DFT results

gas-phase dissociative ionization e⁻ + RhCp(CO)(py) → RhCp(py)⁺ (rearranged) + CO + 2 e⁻, py: pyridine by ωB97M-V//ωB97X-D3(BJ) (remark: not checked against measurements) => thermodynamic threshold (T = 0 K) 7.47 eV
amorphous In-Ga-Zn oxide (In:Ga:Zn = 1:3:2), H atom (neighbours Ga at 1.65 Å (which has 3 O), Ga at 1.85 Å (3 O); nearest O at 2.70 and 2.74 Å) at an O vacancy holding one H (charge +1; as H on metal; the missing O was bonded to 3 Ga; nearest metals Ga at 1.7 Å, Ga at 2.0 Å, Ga at 2.2 Å, Ga at 3.5 Å and Ga at 3.5 Å) by LAK on r2SCAN geometries (remark: such values missed their lab check, which had only other elements; a learned potential made the glass) => ²H quadrupolar coupling constant (C_Q) 0.064 MHz, asymmetry parameter of the nuclear quadrupole interaction 0.42
cubic BAs (F-43m), P on B's site, neutral by r2SCAN + T-matrix and Boltzmann transport (remark: this method missed its lab check; rough, as its electronic state depends on the k-points) => defect concentration giving Δκ<sub>L</sub>/κ<sub>L</sub>,0 = −10% at room temperature 4.1e+17 cm⁻³, defect concentration giving Δκ<sub>L</sub>/κ<sub>L</sub>,0 = −50% at room temperature 4.1e+18 cm⁻³
F-43m 3C-SiC with 1.56% Ga occupancy of the Si site (7.6×10²⁰ cm⁻³), periodic array of neutral dopants, at the undoped r2SCAN lattice, no spin-orbit coupling by r²SCAN (remark: not checked against measurements; one dopant per cell can't show mixed charge states) => number of free holes per dopant atom 1
SiHCl<sub>3</sub> adsorption on the bare alpha-quartz SiO<sub>2</sub>(0001) slab capped by siloxane bridges, coverage 0.70 per nm², intact by r2SCAN+rVV10 => adsorption-induced deformation energy of the surface 0.00 eV, distortion energy of the adsorbate, E<sub>dist</sub>,ads 0.00 eV, adsorbate-slab interaction energy, excluding deformation energies -0.32 eV, nonlocal vdW term of the adsorption energy -0.24 eV, change in zero-point vibrational energy on adsorption 0.01 eV, highest harmonic vibrational frequency of the adsorbate 2299 cm⁻¹
InGaZnO<sub>4</sub> (amorphous), O atom (bonded to 1 In and 2 Ga; 2.49 Å from the defect) at interstitial H (charge -1; as H on metal; nearest metals Ga at 1.9 Å, In at 1.9 Å, Ga at 3.2 Å, Ga at 3.2 Å and Ga at 3.4 Å) by HSE06 on r2SCAN geometries (remark: such values missed their lab check; a learned potential made the glass; usually not the lowest form at this charge; includes a lasting rearrangement of the glass) => C_Q (e²qQ/h) of ¹⁷O 4.70 MHz
HCOOH(ads) → COOH(ads) + H(ads) on Mo(110) at a F precoverage of 7.1 nm⁻², 1.12 nm² cell by harmonic transition-state theory on RPBE//rev-vdW-DF2 (remark: the barrier may be too high, as the path starts above the reactants' lowest state; the layer rearranges into a higher form than its reference, and a lower one may exist) => log10(k<sub>rev</sub>/s⁻¹) at 300 °C, per site at unit coverages 5.6
amorphous In-Ga oxide (In:Ga = 3:1), O atom (bonded to 3 In; to 4 In without the defect; 2.87 Å from the defect) at interstitial H (charge -1; as a hydroxyl; nearest metals In at 2.6 Å, In at 2.7 Å, In at 2.8 Å, In at 2.9 Å and In at 3.1 Å) by LAK on r2SCAN geometries (remark: such values missed their lab check; a learned potential made the glass; it may ionize in a larger cell; metals trap two of the electrons, and in HSE06 such forms are almost never as stable as charge +1) => C_Q (e²qQ/h) of ¹⁷O 4.39 MHz
substitutional Sb on the S site in freestanding 2H-MoS<sub>2</sub> monolayer by HSE (remark: such sites, shapes and spins missed their lab check) => net spin magnetic moment (q = -1) 0.0 Bohr magnetons, d<sub>min</sub>(Sb–Mo) in charge state -1 2.73 Å, Bader charge of the Sb atom in charge state -1 0.13 e
Ru adatom on porous free-standing graphene lacking one six-atom ring, with 6 in-plane O atoms taking the place of the rim atoms by HSE06+rVV10 on r2SCAN+rVV10 geometries (remark: the same calculation in r2SCAN+rVV10 missed its lab check) => E<sub>b</sub> at the lowest-energy site, relative to the free atom (positive = bound) 1.19 eV, most favorable site energy, adatom on the perfect sheet as reference 0.17 eV
the gas-phase ion-pair formation e⁻ + Rh(OAc) → Rh⁺ + OAc⁻ + e⁻ by CCSD(T)//ωB97X-D3(BJ) (remark: not checked against measurements; an atom's spin-orbit lowering may be too small) => thermodynamic threshold (T = 0 K) 7.85 eV
wurtzite gallium nitride, complex of a native N interstitial and Al at the Ga position, charge +2, spin 1/2, about C1 symmetry, nucleus: Ga with 4 N at 1.92 to 1.97 Å, 5.36 Å from the atom with the most spin by HSE (remark: the isotropic part lacks core polarization) => smallest-magnitude principal value of the ⁶⁹Ga hyperfine tensor 6.64 MHz, intermediate-magnitude principal value of the ⁶⁹Ga hyperfine tensor 6.93 MHz, ⁶⁹Ga A-tensor eigenvalue of largest magnitude 9.22 MHz
Zr at the Mo(110)/α-quartz SiO<sub>2</sub>(0001) coincidence interface with O-terminated SiO<sub>2</sub>, one solute atom per 1.19 nm², matched at 17:6 surface cells, rotated by 4.7°, SiO2 strained by -0.9% and -4.3% by RPBE (remark: not checked against measurements; an idealized interface, with no sites tried inside the SiO2; the partner has distorted) => minimum segregation energy over all sites, relative to a substitutional site in bulk Mo (negative if bound) -1.77 eV
an adlayer of cod on Cu(111), 0.9 nm² cell, cod: 1,5-cyclooctadiene by RPBE//rev-vdW-DF2 (remark: not checked against measurements; at best metastable in rev-vdW-DF2) => E<sub>ads</sub> per adsorbate at 3.3 nm⁻² (average, negative = bound) 1.02 eV
amorphous mixed oxide of indium, gallium and zinc in the atomic proportions 2:2:1, In atom (bonded to 4 O; 3.69 Å from the defect) at interstitial H (charge -1; as H on metal; nearest metals In at 1.9 Å, In at 1.9 Å, Zn at 3.0 Å, Ga at 3.3 Å and In at 3.4 Å) by r²SCAN (remark: not checked against measurements; a learned potential made the glass; usually not the lowest form at this charge; without the cell's charged background, about 0.2 eV higher per unit of positive charge; with the core hole its sign may differ) => initial-state ΔBE(In 1s) vs. the In mean in the defect-free film 0.32 eV, initial-state indium 1s core-electron binding energy minus that of the same atom without the defect -0.09 eV
amorphous mixed oxide of indium, gallium and zinc in the atomic proportions 1:4:1, Ga atom (bonded to 5 O; 3.51 Å from the defect) at interstitial H (charge -1; as a hydroxyl; nearest metals Ga at 2.6 Å, In at 2.7 Å, In at 2.8 Å, In at 2.9 Å and Zn at 2.9 Å) by LAK on r2SCAN geometries (remark: such values missed their lab check; a learned potential made the glass; metals trap two of the electrons, and in HSE06 such forms are almost never as stable as charge +1; includes a lasting rearrangement of the glass; the sign means little, as η is near 1) => C_Q(⁷¹Ga) -15.2 MHz
HCl + Si(OH)<sub>3</sub>(SiH<sub>3</sub>) reaction yielding SiCl(OH)<sub>3</sub> + SiH<sub>4</sub> in water, undissociated molecules at 1 mol/L in pure water, no explicit solvent by ωB97M-V/SMD//B3LYP-D4 (remark: checked against only a few measurements) => ΔG of reaction (25 °C) -119.9 kJ mol⁻¹, E<sub>el</sub>(products) − E<sub>el</sub>(reactants) -117.6 kJ mol⁻¹
amorphous Al<sub>2</sub>O<sub>3</sub> with 7.2 OH groups/nm², surface Al atom (bonded to 5 O, and to F of the adsorbate; 2.0 Å below the adsorbate-free surface's top heavy atom) beside intact adsorbed CH3F, coverage 0.90 per nm² by r2SCAN ΔSCF on r2SCAN+rVV10 geometries (remark: its lab check passed, but had no case like this; one small patch, and a learned potential made the glass; the surface is metastable, as it has a lower form; its calibration, in a metal, may not carry over) => Al 2p3/2 XPS binding energy referred to the vacuum level of the surface before adsorption and calibrated to a single measured peak 80.10 eV
4H-silicon carbide (No. 186), Pd at the C position, 4H polytype, hexagonal (h) C site, charge +2, no free-carrier scattering, 1e20 defects/cm³, averaged over directions by r2SCAN + T-matrix and Boltzmann transport (remark: this method missed its lab check on dopants that give free carriers) => κ<sub>L</sub> (300 K, defect mass perturbation only) 165 W m-1 K-1
freestanding anatase (I41/amd) TiO<sub>2</sub> (112) slab with 6 cation layers, with 1 × (O replaced by NH) on each face per 29 Å² cell by PBEsol on r2SCAN+rVV10 geometries (remark: not checked against measurements; these methods wrongly put other TiO2 phases below rutile) => energy relative to the bulk rutile (P42/mnm) phase and free NH3 and H2O at 0 K 375.9 meV per cation, bulk transformation energy from rutile (P42/mnm) to the polymorph from which the slab was cut -63.4 meV per cation
elementary step Ti(NH)I* → Ti(NH)* + I* at the N/Ti-terminated (100) surface of TiN by r2SCAN+rVV10//rev-vdW-DF2 (remark: the same calculation in rev-vdW-DF2 missed its lab check; the top lies below the separated reactants or products) => E<sub>a</sub> from the adsorbed reactant 1.39 eV
gas-phase reaction TeH(NHtBu) → Te + tBuNH2 by transition-state theory on ωB97M-V//PBE0-D3(BJ) (remark: not checked against measurements; the products need a change of spin) => log10(k∞/s⁻¹) at 200 °C -3.3, log10(k∞/s⁻¹) at 300 °C -0.5, log10(k∞/s⁻¹) at 400 °C 1.6
metal-ferroelectric-metal stack of (001)-oriented P4mm PbTiO<sub>3</sub> and Rh(001) electrodes at zero bias, 17 cation planes thick, ending in TiO2, fcc Rh strained to fit the film, abrupt single-domain model, planes counted from the interface that the polarization points away from by r2SCAN+rVV10 (remark: not checked against measurements) => cation–anion polar displacement along the film normal in cation plane 7 0.27 Å, cation–anion polar displacement along the film normal in cation plane 8 0.35 Å, cation–anion polar displacement along the film normal in cation plane 9 0.27 Å, cation–anion polar displacement along the film normal in cation plane 10 0.35 Å, cation–anion polar displacement along the film normal in cation plane 11 0.27 Å, cation–anion polar displacement along the film normal in cation plane 12 0.35 Å
2×1-reconstructed Si(001) with rebonded SB steps, otherwise H-terminated, reaction SiH3Cl(g) → SiH3* + Cl* (dissociative adsorption) at the two atoms of the upper terrace's last dimer (bare Si and bare Si), 4.73 nm² cell by transition-state theory on r2SCAN+rVV10 (remark: this method missed its lab check on barriers) => log10 of the gas-surface reaction rate in s⁻¹ per free site at a reactant gas pressure of 1 Torr and 400 °C 2.3, log10 of the gas-surface reaction rate in s⁻¹ per free site at a reactant gas pressure of 1 Torr and 600 °C 2.2, log10 of the gas-surface reaction rate in s⁻¹ per free site at a reactant gas pressure of 1 Torr and 800 °C 2.3, log10 of the gas-surface reaction rate in s⁻¹ per free site at a reactant gas pressure of 1 Torr and 1000 °C 2.3, log10 of the surface reaction rate constant in s⁻¹, starting from the adsorbed state, at 400 °C 10.5, log10 of the surface reaction rate constant in s⁻¹, starting from the adsorbed state, at 600 °C 10.7
interstitial hydrogen in amorphous indium gallium zinc oxide (In:Ga:Zn = 1:1:4), charge -1, with H bonded to In at 1.83 Å, In at 2.06 Å, Zn at 2.16 Å, and 2.34 Å from the nearest O by r²SCAN (remark: a learned potential made the glass; this method's wavenumbers just missed their lab check) => highest hydrogen mode frequency, harmonic 1494 cm⁻¹, Bader charge on H -0.46 e
TiAl (P4/mmm), randomly placed Al atoms on Ti sites, 11.8 per 100 lattice sites, or 24% of the Ti sites by GGA-PBEsol => atomic RMSD from ideal lattice sites 0.07 Å, largest principal strain against the perfect crystal at equal volume (in any cell, uncertain by up to 2 points) 0.4 %
CH3N(CH2)CH2 adsorbed on Pt(111) by optB88-vdW//rev-vdW-DF2 (remark: the same calculation in rev-vdW-DF2 missed its lab check) => formation energy (gas-phase references: CH<sub>4</sub>, NH<sub>3</sub>, H<sub>2</sub>) 1.83 eV
a free-standing (010) film of 6 cation layers cut from monoclinic (P21/c) Hf0.5Zr0.5O2, Hf and Zr in alternate planes, at -1.5% biaxial strain, bare by r2SCAN+rVV10 (remark: the same calculation in HSE06 missed its lab check; the k-mesh can miss a band edge) => ionization energy from the bulk VBM at the surface with the higher vacuum level 8.35 eV, IP (bulk VBM, lower-vacuum-level side) 8.32 eV
B<sub>3</sub>Rh<sub>7</sub> (No. 186), r2SCAN structure by r2SCAN + Boltzmann transport with a constant mean free path (remark: not checked against measurements) => orbital magnetoresistance with the field perpendicular to the current (three-axis average, field × mean free path = 100 T nm) 3.8 %, orbital magnetoresistance with the field perpendicular to the current (three-axis average, field × mean free path = 1000 T nm) 60 %, longitudinal Lorentz-force magnetoresistance Δρ/ρ<sub>0</sub> (three-axis mean, B × mean free path = 100 T nm) 1.0 %, longitudinal Lorentz-force magnetoresistance Δρ/ρ<sub>0</sub> (three-axis mean, B × mean free path = 1000 T nm) 13 %
S substituting for Co at the coincidence interface of Si-terminated CoSi2(111) with Ti(0001), substituting on the most compressed Co site, one solute atom per 0.86 nm², matched at 7:12 surface cells, rotated by 10.9°, Ti strained by -2.2% and -2.2% by r²SCAN (remark: not checked against measurements; an idealized interface, with no sites tried inside the Ti; the partner has distorted; the host has moments that may be an artifact; the interface was relaxed in a higher electronic state; an atom of the other material was displaced; the solute relaxes over 1 Å off that site) => segregation energy from substitutional solution in the CoSi<sub>2</sub> bulk (negative when the solute is bound) -3.11 eV
CCHC adsorbed on Ru(10-15) by rev-vdW-DF2 => closest C(ads)–Ru(surf) contact 1.91 Å, maximum C-C bond length within the adsorbate 1.44 Å, r(C–H) within the adsorbate 1.09 Å
benzene adsorbed on bare C54-TiSi2(001), coverage 0.64 per nm², intact by rev-vdW-DF2 (remark: not checked against measurements; the thin slab distorts; the surface is metastable, as it has a lower form) => binding energy to the surface (negative if bound) -0.70 eV